With B3LYP-D4/C-PCM with no outer waters, we obtain for [WO(OH)(H2O)4]²⁺(aq) (spin doublet, distorted octahedral coordination) a tungsten–oxo bond distance of 1.702 Å, a W–O_OH distance of 1.911 Å, a shortest W–O(water) distance of 2.075 Å and a d_max(W–OH2) of 2.259 Å.